Simulation summary

| crystal | space group | system | functional | remark | workfunction [eV] |
|---|---|---|---|---|---|
| Ta3TiC2Sn2 | P3m1, trigonal | (11-20) surface, 4.8 Å thin film | hybrid DFT (HSE06) | - | 4.03 |
| ScMoC2 | P6_3/mmc, hexagonal | (11-20) surface, 4.7 Å thin film | DFT (r2SCAN) | - | 3.88 |
| Ba2SrAg | R3m, rhombohedral | (11-20) surface, 6.8 Å thin film | DFT (PBEsol) | - | 2.56 |
| Fe2PtNi | I-4m2 | (100) surface, 5.5 Å film | DFT (r2SCAN) | - | 4.62 |
| MoB | - | (100) film, ~8 Å thick | hybrid DFT (HSE06) | - | 4.36 |
| MoP2 | Cmc2_1, orthorhombic | (100) surface, 9.4 Å thin film | MS-PBEl | - | 4.14 |
| PtPdSi | Amm2, orthorhombic | (010) surface, 3.7 Å thin film | DFT (PBEsol) | - | 4.93 |
| AgCuAu2Sn2 | Cmme, orthorhombic | (110) surface, 10.6 Å thin film | BEEF-vdW | - | 4.49 |
| YWN2 | Pnma, orthorhombic | (001) surface, 5.2 Å thin film | rev-vdW-DF2 | - | 4.60 |
| Sc3Rh4Cu | R-3m, rhombohedral | (10-10) surface, 6.4 Å thin film | hybrid DFT (HSE06) | - | 3.82 |
| Ru5Rh | R32 | (10-10) surface, 4.0 Å film | hybrid DFT (HSE06) | - | 4.24 |
| IrCo2 | C2/m, monoclinic | (001) surface, 5.8 Å thin film | DFT (PBEsol) | - | 5.39 |
| Sc4HfN5 | Immm, orthorhombic | (010) surface, 4.5 Å thin film | hybrid DFT (HSE06) | - | 2.24 |
| TaMoS4 | Pmma | sheet, 3 layers | r2SCAN+D3(BJ) | - | 6.14 |
| CaRuO3 | - | (001) film, about 8 Å thick, with Se for the outermost O | DFT (PBEsol) | - | 4.61 |
| CaCuIn | P-62m, hexagonal | (10-10) surface, 19.1 Å thin film | DFT (PBEsol) | - | 2.93 |
| Co4AgSe8 | F-43m | (001) surface, 5.0 Å film | r2SCAN+rVV10 | - | 5.18 |
| TaWMo2 | Immm, orthorhombic | (010) surface, 11.2 Å thin film | DFT (PBEsol) | - | 4.71 |
| Fe3Ni | R-3m, rhombohedral | (0001) surface, 6.5 Å thin film | hybrid DFT (HSE06) | - | 3.60 |
| K2AlF6 | P-3m1 | (11-20) surface, 11.2 Å film | HISS | - | 10.04 |
| Heusler TaNi2Al | - | (110) surface, 8.4 Å thin film | MGGAC | - | 4.60 |
| MgLaCu2Al | I-4m2, tetragonal | (100) surface, 6.2 Å thin film | DFT (PBEsol) | - | 3.53 |
| Fe2Zr3Si4 | C2/m, monoclinic | (010) surface, 5.8 Å thin film | DFT (r2SCAN) | - | 4.29 |
| Si2Te3 | P-31m, trigonal | sheet, 3-layer | hybrid DFT (HSE06) | - | 4.81 |
| V5Mo | C2/m, monoclinic | (100) surface, 11.0 Å thin film | DFT (PBEsol) | - | 3.96 |
| FePd3 | R-3m | (11-20) surface, 4.1 Å film | DFT-LDA | - | 4.78 |
| SrZrPt2 | - | (110) film, about 10 Å thick (on the ordered crystal's own axes), with La for the outermost Sr | DFT (r2SCAN) | - | 3.12 |
| Sc3Rh2 | P-3m1 | (0001) surface, 11.0 Å film | DFT (r2SCAN) | - | 2.83 |
| CuSn2 | Fm-3m, cubic | (111) surface, 11.1 Å thin film | DFT (r2SCAN) | - | 4.23 |
| Y3Bi2S | P-3m1, trigonal | (11-20) surface, 8.4 Å thin film | DFT (r2SCAN) | doubtful | 3.56 |
| CaAuZn3 | I4mm, tetragonal | (100) surface, 6.1 Å thin film | EV93 | - | 3.02 |
| ScTi3 | - | (001) film, about 9 Å thick ({0001} on the underlying hexagonal axes), with La for the outermost Sc | DFT (PBEsol) | - | 3.28 |